compound	space group	case	functional	remark	result
antiferrodistortive SrTiO3	-	Ir replacing Ti, charge 0, spin 1/2, about C1 symmetry, nucleus: Ir with 6 O at 1.95 to 2.01 Å, part of the defect and with the most spin	DFT-HSE06	transition-metal guests' couplings missed their lab check; some of the distortion may be the host's own; the orbital term is left out, and may be large; the isotropic part lacks core polarization; in a test radical the isotropic part was over 25% off the all-electron value	axial ¹⁹³Ir hyperfine coupling b (A∥ = a + 2b) -21.8 MHz
a-Ga-Zn-O (cation ratio Ga:Zn = 1:1)	-	H atom (neighbours Ga at 1.66 Å (which has 3 O), Ga at 1.92 Å (4 O), Zn at 2.21 Å (4 O); nearest O at 2.39 and 2.45 Å) at an O vacancy holding one H (charge +1; as H on metal; the missing O was bonded to 2 Ga and 1 Zn; nearest metals Ga at 1.8 Å, Ga at 1.9 Å, Zn at 2.6 Å, Zn at 2.9 Å and Ga at 3.3 Å)	HSE06 on r2SCAN geometries	such values missed their lab check, which had only other elements; a learned potential made the glass	quadrupole coupling C_Q of ²H 0.080 MHz; field-gradient asymmetry η 0.14
bare GaN(10-10)	-	band of the antisymmetric Ga-N stretch of N bonded to three Ga and Si (the higher in wavenumber of 2 such; one mode per cell) at the reacting site after the step SiMe3(NMe2) → SiMe3* + NMe2*, 1.0 nm² surface cell	DFT-PBEsol	the product may have lower forms	harmonic wavenumber 577 cm-1
RuSi	Pm-3m	Co_i diffusion	optB86b-vdW on r2SCAN geometries	not checked against measurements	migration barrier (in all three dimensions) 0.26 eV; solution energy at the highest saddle (against bulk Co) 5.46 eV
gaseous Y(OAc)3	-	name: tris(acetato)yttrium	r2SCAN-D4//ωB97X-D3(BJ)	not checked against measurements; this method's vertical and adiabatic electronic energies are in an impossible order, so at least one is poor	vertical ionization energy 9.33 eV; adiabatic ionization energy 9.43 eV
cubic GaAs	-	antisite As on the Ga sublattice adjacent to antisite Ga on the As sublattice, charge +1, spin 1/2, about Cs symmetry, nucleus: Ga with 3 Ga at 2.39 to 2.49 Å and 1 As at 2.52 Å, part of the defect and with the most spin	DFT-HSE06	probably depends on the cell's size; sensitive to the k-mesh; the isotropic part lacks core polarization	principal ⁶⁹Ga hyperfine value (smallest in size) 62.8 MHz; principal ⁶⁹Ga hyperfine value (middle in size) -174 MHz; principal ⁶⁹Ga hyperfine value (largest in size) -176 MHz
Si(100)-(2×1), with one H on each dimer atom	-	etch step (*Si)2(*SiH)Si• + CCl4(g) → (*Si)2(*SiH)SiCl + CCl3(g) (the dangling bond taking Cl from CCl4), 1.18 nm² cell	rev-vdW-DF2//r2SCAN+rVV10	not checked against measurements	adsorption energy before reaction (negative if bound) -0.39 eV; reaction energy (from the separated reactants to the separated products) -1.26 eV; reaction energy (from the separated reactants to the adsorbed products, before desorption) -1.48 eV; desorption energy of the gaseous product 0.22 eV
(101)-oriented alpha-cristobalite SiO2 with 4.9 Q3 Si-OH surface sites per nm²	-	band of the rock of CH3 bonded to Si (mixed with the antisymmetric Si-C stretch of CH3 bonded to Si; the 3rd highest in wavenumber of 3 such; 2 modes per cell) at the reacting site before the step O-SiMe3* + AlMe3 → O-AlMe2* + SiMe4 (earlier: SiMe3(NMe2) binds at O-H and loses NMe2 as HNMe2), 1.6 nm² surface cell	DFT-PBEsol	not checked against measurements; less sure, as it couples to atoms that were held	infrared intensity (per cell, field normal to the surface) 0.1 km/mol
β-Si3N4	P63/m	Ir replacing Si, charge -2, spin 1/2, about C1 symmetry, nucleus: Si with 4 N at 1.66 to 1.78 Å, 2.78 Å from the atom with the most spin	DFT-HSE06	the ground state is unsure; the isotropic part lacks core polarization	isotropic ²⁹Si hyperfine coupling a 8.88 MHz; axial ²⁹Si hyperfine coupling b (A∥ = a + 2b) -1.73 MHz
a-TiO2	-	one N2 molecule, at one cell's bottleneck, in a ring of 7 Ti and 7 O atoms, centred 1.51 Å from the nearest atom of the undisturbed glass, closest contact N to Ti 2.21 Å	transition-state theory on r2SCAN+rVV10	not checked against measurements; a learned potential made the glass; bonds of the glass change; a lower path may be missing; uncertain by an order of magnitude or more; a real film may be far more permeable	log10 of the permeability in mol/(m s Pa) (that cell's, dilute gas, 25 °C) -79.0; log10 of the permeability in mol/(m s Pa) (that cell's, dilute gas, 200 °C) -55.6; log10 of the permeability in mol/(m s Pa) (that cell's, dilute gas, 400 °C) -43.7
Ag	Fm-3m	lanthanum on a silver site at a coherent twin boundary (CTB) on (111)	r2SCAN (VASP)	this method missed its lab check	change in the fault energy per 1% of sites (estimated for a dilute random solution) -1.1 mJ/m²
low-density a-InGaZnO4 model with ρ = 4.75 g·cm⁻³	-	Zn atom (bonded to 4 O; 3.51 Å from the defect) at an O vacancy holding two H (charge 0; as two H on metals; the missing O was bonded to 1 In and 3 Zn; nearest metals Zn at 1.8 Å, In at 1.9 Å, Zn at 2.0 Å, Zn at 3.2 Å and Zn at 3.2 Å)	LAK on r2SCAN geometries	such values missed their lab check; a learned potential made the glass; includes a lasting rearrangement of the glass; the sign means little, as η is near 1	quadrupole coupling C_Q of ⁶⁷Zn -24.8 MHz